First-principles data

| Compound | Symmetry | Case | Theory | Remark | Surface energy σ [J m-2] |
|---|---|---|---|---|---|
| Na2CoGaO4(010) surface | C2/m, #12 | 5.9 Å thick film | vdW-DF-cx | doubtful: it includes the strain energy of another functional's geometry | 1.71 |
| Mn2FeSn | Ama2 | (100) surface, 4.3 Å film | DFT-LDA | doubtful: it includes the strain energy of another functional's geometry | 1.75 |